First-principles data

We ran LAK on the neutral platinum self-interstitial (Pt_i) in PtTe2 (P-3m1) (27 atoms per supercell) and found that its density of states within about 0.4 eV of the Fermi energy is 0.395 states/eV per atom.
When the (10-10) surface of Nb2C (P-3m1) (5.4 Å film) is calculated with PBEsol, the avg. NN distance r_NN is 2.115 Å, the film thickness t from the outermost nuclear positions is 3.971 Å and the shortest nearest-neighbor distance is 2.086 Å.
When a tin-for-boron substitution (Sn_B) in a sheet of BN (1/16 substitution) is calculated with HSE06@PBE (remark: doubtful), the E_vac − E_CBM is 4.48 eV.
We ran PBEsol on the (010) surface of PbSn3O8 (Cmmm) (10.3 Å film) and found that its E_vac − E_CBM is 6.90 eV.
When ZnCd3O4 (Pm-3m) is calculated with optB88-vdW, the atomic volume is 12.6 A^3/atom.
When the (100) surface of KCoMnAs2 (I-4m2) (5.7 Å film) is calculated with PBEsol, the avg. NN distance r_NN is 2.501 Å, the film thickness t from the outermost nuclear positions is 4.491 Å and the shortest nearest-neighbor distance is 2.218 Å.
We ran PBE on an iron-for-cobalt substitution (Fe_Co) in B20 CoGe (1/16 substitution) and found that its lattice parameter a is 4.643 Å, its average bond length at the dopant site (13 nearest neighbors) is 2.660 Å and its volume change per atom is 0.298 %.
When the (110) surface of Ge7Si (C2/m) (13.0 Å film, hydrogen-capped) is calculated with r2SCAN (remark: doubtful: it includes the strain energy of another functional's geometry), the surface energy referenced to the bulk and molecular H2 is 0.294 J/m².